Computed values

At the r2SCAN meta-GGA level, interstitial chlorine in low-density amorphous InGaZnO4 (5.24 g/cm³) (charge -1, as a chloride ion, with Cl bonded to Zn at 2.41 Å, In at 2.63 Å) (remark: a learned potential made the glass) shows a harmonic wavenumber of the highest localised defect vibration (host immobilised) of 237 cm-1 and an atoms-in-molecules (AIM) charge on that chlorine atom of -0.68 e.